Simulation summary

monoclinic cesium magnesium silver selenide (CsMgAgSe₂) (C2/m), neutral silver vacancy, 30-atom cell by revPBE0 → calculated gap between filled and empty levels 2.166 eV, net spin moment of the cell 1 μB, largest spin moment on one atom 0.281 μB
tetragonal silver aluminum gallium telluride (Ag₂AlGaTe₄) (I4̄) by PBEsol → mean electron mass 0.07 m_e
tetragonal intermetallic MnPt₁₄Pd (P4/mmm), neutral platinum vacancy (site 4 of 5), 32-atom cell by PBEsol (remark: doubtful) → net spin moment of the cell 7.833 μB
tetragonal strontium molybdenum fluoride (SrMoF₆) (I4/m), (110) surface, 4.3 Å film by AM05 → spin polarisation near the Fermi level 100 %, largest spin moment on one atom 1.554 μB